near-interface V_Si in a SiO2/Si0.75Ge0.25(110) stack (Si0.75Ge0.25 strained to Si), 6.5 Å into Si0.75Ge0.25 from interface 2, local environment 2 Ge + 2 Si
functional: HSE06 hybrid DFT
remark: one site in one model; one charge is only metastable; this method missed its lab check
vertical charge transition level above the Si0.75Ge0.25 VBM (charge +1 → 0): 0.14 eV
energy gained by relaxing the defect in charge state 0 from the geometry of charge state +1: 0.41 eV
configuration coordinate displacement ΔQ for the +1/0 transition: 7.9 amu^½ Å